Crystal; Case; Method; Remark; Core-level Zr 3d5/2 binding energy (from the vacuum level of the adsorbate-free surface, calibrated to one measured line) [eV]
(-111)-oriented monoclinic ZrO₂ after surface hydroxylation (4.5 × 10¹⁴ OH/cm² in bridging sites); "surface Zr atom (bonded to 6 O, and to N of the adsorbate; 1.5 Å below the adsorbate-free surface's top heavy atom) beside the adsorbed product of the step O-Hf(NEtMe)3* + H2O → O-Hf(NEtMe)2(OH)* + HNEtMe (earlier: Hf(NEtMe)4 binds at O-H and loses NEtMe as HNEtMe), coverage 0.75 per nm²"; r2SCAN ΔSCF on r2SCAN+rVV10 geometries; "its lab check passed, but had no case like this; its calibration, in a metal, may not carry over; the product may have lower forms; less sure for a transition metal in a compound"; 186.04